WC-type VN (P-6m2) by the RPA on formation and cohesion (on PBE's orbitals) → energy of formation from the elements within the RPA -1.16 eV/atom, RPA cohesive energy 6.12 eV/atom; vs experiment: VN (Fm-3m): cohesive energy = 293 kcal/mol; VN (cubic, Fm-3m): formation enthalpy = -217.1 kJ/mol (298 K)
SrAl4 (I4/mmm) by the RPA on formation and cohesion (on PBEsol's orbitals) → energy of formation from the elements within the RPA -0.27 eV/atom, RPA cohesive energy 3.14 eV/atom
YPdAs (Pnma) by the RPA on formation and cohesion (on PBEsol's orbitals) (remark: from grey As) → energy of formation from the elements within the RPA -1.32 eV/atom
NiSi2 (Fm-3m) by the RPA on formation and cohesion (on PBEsol's orbitals) → energy of formation from the elements within the RPA -0.25 eV/atom; vs experiment: formation enthalpy = -94.2 kJ/mol (298 K)